First-principles data

Calculations on MgTiCu4 (F-43m) (on the lattice of MgHfCu4) with r2SCAN yield an average nearest-neighbor distance of 2.605 angstrom and a ⟨dNN⟩ (Ti site, 16-fold coordination) of 2.922 angstrom.